Compound  Case  Method  Remark  Ga 2p binding energy relative to the average for gallium in the defect-free film [eV]
low-density amorphous structure of InGaZnO4 at 5.24 grams per cubic centimetre  Ga atom (neighbours O at 1.83, 1.84, 1.92 and 1.96 Å; nearest metal Zn at 3.12 Å; 1.78 Å from the defect) at an O vacancy (charge +2; the missing O was bonded to 2 Ga and 1 Zn; nearest metals Ga at 1.8 Å, Ga at 2.0 Å, Zn at 2.3 Å, Zn at 3.0 Å and Zn at 3.7 Å)  HSE06 ΔSCF on r2SCAN geometries  not checked against measurements; a learned potential made the glass; includes a lasting rearrangement of the glass; without the cell's charged background, about 0.2 eV higher per unit of positive charge  0.40